{"formula": "the reaction Ru(C6H6)(chd)* → Ru(cyclo[CCHCHCHCHCH])(chd)* + H* on Ru(0001) precovered with 7.5 CO per nm²", "case": "1.59 nm² cell, chd: 1,3-cyclohexadiene", "xc": "rev-vdW-DF2", "remark": "this method missed its lab check on clean surfaces' barriers; an adsorbate's ring lies on the surface, and has nearly left its metal", "transition-state energy relative to the separately adsorbed products [eV]": 2.59}
{"formula": "surface reaction CH3CH2I(ads) → CH2CH2I(ads) + H(ads) on Cp-covered Mo(110) (2.3 Cp nm⁻²)", "case": "surface cell area 1.75 nm²", "xc": "RPBE//rev-vdW-DF2", "remark": "an adsorbed state may be short-lived; the saddle is mainly another motion than the bond's breaking; further bonds break past the saddle", "transition-state energy relative to the separately adsorbed products [eV]": 0.02}